{"formula": "monoclinic V3O7(OH)", "sg": "#11", "xc": "r2SCAN+U", "heat of formation [eV per atom]": -2.11}
{"formula": "rhombohedral Bi2SeS2", "sg": "#166", "xc": "r2SCAN+rVV10", "heat of formation [eV per atom]": -0.41}
{"formula": "rhombohedral Sb2TeSe2", "sg": "#166", "xc": "r2SCAN+rVV10", "heat of formation [eV per atom]": -0.19}
{"formula": "tetragonal K5Te3", "sg": "#87", "xc": "r2SCAN+rVV10", "heat of formation [eV per atom]": -1.18}
{"formula": "Sr5Bi2Te2S6", "sg": "P-3m1", "xc": "r²SCAN", "heat of formation [eV per atom]": -1.75}
{"formula": "tetragonal Sr2CoScAsO3", "sg": "#129", "xc": "r²SCAN", "heat of formation [eV per atom]": -2.55}
{"formula": "hexagonal Pt2Sn3", "sg": "#194", "xc": "r²SCAN", "heat of formation [eV per atom]": -0.51}
{"formula": "tetragonal K3SiF7", "sg": "#127", "xc": "r2SCAN+rVV10", "heat of formation [eV per atom]": -3.37}
{"formula": "hexagonal Sn6SiO8", "sg": "#186", "xc": "r²SCAN", "heat of formation [eV per atom]": -1.68}
{"formula": "monoclinic CdZn2S3", "sg": "#9", "xc": "r2SCAN+rVV10", "heat of formation [eV per atom]": -0.91}
{"formula": "K2CuP", "sg": "Cmcm", "xc": "r²SCAN", "heat of formation [eV per atom]": -0.44}
{"formula": "Pd5Se4", "sg": "P21/c", "xc": "r²SCAN", "heat of formation [eV per atom]": -0.33}
{"formula": "tetragonal ErCrO4", "sg": "#141", "xc": "r²SCAN", "heat of formation [eV per atom]": -2.87}
{"formula": "hexagonal Ti3V2Ge3", "sg": "#193", "xc": "GGA-PBEsol", "heat of formation [eV per atom]": -0.68}
{"formula": "orthorhombic Ni2Ir", "sg": "#63", "xc": "r²SCAN", "heat of formation [eV per atom]": 0.03}
{"formula": "orthorhombic Ba5In4Te4S7", "sg": "#44", "xc": "r2SCAN+rVV10", "heat of formation [eV per atom]": -1.57}
{"formula": "Ba2CrO5", "sg": "C2/m", "xc": "r2SCAN0", "heat of formation [eV per atom]": -2.40}
{"formula": "orthorhombic CaSn2O4", "sg": "#74", "xc": "r²SCAN", "heat of formation [eV per atom]": -2.07}
{"formula": "zinc blende AlP", "xc": "HSE", "heat of formation [eV per atom]": -0.74, "measured": "formation enthalpy -166.5 kJ/mol (single crystal, 298 K)"}
{"formula": "monoclinic PdSO4", "sg": "#15", "xc": "r2SCAN+rVV10", "heat of formation [eV per atom]": -1.09}
{"formula": "monoclinic KPrSiSe4", "sg": "#4", "xc": "r²SCAN", "heat of formation [eV per atom]": -1.46}
{"formula": "Sr4MgIn3", "sg": "Im-3m", "xc": "r²SCAN", "heat of formation [eV per atom]": -0.44}
{"formula": "AgPb4", "sg": "Ccce", "xc": "r²SCAN", "heat of formation [eV per atom]": 0.05}
{"formula": "monoclinic Zn3SeS2", "sg": "#9", "xc": "r2SCANh", "heat of formation [eV per atom]": -0.98}
{"formula": "tetragonal KIr2Sb2", "sg": "#139", "xc": "r2SCAN+rVV10", "heat of formation [eV per atom]": -0.32}
{"formula": "monoclinic Lu2Zr2O7", "sg": "#12", "xc": "PBE0", "heat of formation [eV per atom]": -3.56}
{"formula": "BaGaBi2", "sg": "C2/m", "xc": "r²SCAN", "heat of formation [eV per atom]": -0.53}
{"formula": "orthorhombic Ti2TaSn", "sg": "#63", "xc": "r²SCAN", "heat of formation [eV per atom]": -0.30}
{"formula": "A15 Ti3Sb", "xc": "r²SCAN", "heat of formation [eV per atom]": -0.44}
{"formula": "monoclinic K4Na2TeO6", "sg": "#14", "xc": "r2SCAN+rVV10", "heat of formation [eV per atom]": -1.65}
{"formula": "Co5Ni3", "sg": "Cmmm", "xc": "r²SCAN", "heat of formation [eV per atom]": 0.00}
{"formula": "tetragonal BiGa2S4", "sg": "#126", "xc": "HSE06+D3", "heat of formation [eV per atom]": -0.70}